Simulation summary

Within revPBE, the (110) surface of Ti2HfCN2 in I4/mmm (4.4 Å film) is found to have a work function of 2.4 eV.
a (001)-oriented Pt2Ni3Cu surface in P2/m (slab thickness = 18.7 Å) was studied in DFT (LDA), where its work function equals 5.8 eV.
A film with its surfaces parallel to the (010) planes of FeNiB2 (film thickness ~9 Å, plane indexed on the ordered lattice) was studied in DFT (r2SCAN), where its work function equals 5.3 eV.
P(Te) (site 2 of 4) in a sheet of BiSbSeTe2 (substitution level 1/8) was studied in DFT (PBE) (remark: doubtful), where its work function equals 5.1 eV.
Within DFT (PBEsol), a (100)-oriented NbAsP surface in C2/m (slab thickness = 4.0 Å) is found to have a work function of 4.4 eV.
a (001)-oriented C49 TiSi2 surface in Cmcm (slab thickness = 8.9 Å) was studied in rVV10, where its work function equals 4.6 eV. In experiments on TiSi2 (Fddd), the work function is 4.1 eV.
The (110) surface of RuPdZnPb in P4mm (6.8 Å film) was studied in DFT (PBEsol), where its work function equals 4.4 eV.
a (101)-oriented theta-Al2Cu surface in I4/mcm (slab thickness = 7.6 Å) was studied in WC, where its work function equals 4.5 eV.
a (100)-oriented In4GaBi5 surface in I-4m2 (slab thickness = 7.2 Å) was studied in DFT (PBE), where its work function equals 4.1 eV.
a (001)-oriented ZrSi2-type HfSi2 surface (slab thickness = 5.5 Å) was studied in DFT (PBE), where its work function equals 4.1 eV. When HfSi2 (Cmcm) is measured, the work function is 4.51 eV (298 K).
a (110)-oriented MoGeSi surface in I4mm (slab thickness = 11.6 Å) was studied in DFT (PBE), where its work function equals 4.2 eV.
a (010)-oriented NbSb2 surface in C2/m (slab thickness = 7.2 Å) was studied in RPBE, where its work function equals 4.3 eV.
Within DFT (LDA), the (11-20) surface of BaAu2 in P6/mmm (12.0 Å film) is found to have a work function of 3.7 eV.
Neutral Se(Bi) (next to 1 Se and 5 Te) in a sheet of Bi2Sb2SeTe5 (supercell of 20 atoms) was studied in DFT (PBE), where its work function equals 5.0 eV.
Within DFT (PBEsol), a (001)-oriented AuGa surface in Pnma (slab thickness = 6.3 Å) is found to have a work function of 4.2 eV.
Within revPBE, a (0001)-oriented NbMo2 surface in P-3m1 (slab thickness = 14.0 Å) is found to have a work function of 3.8 eV.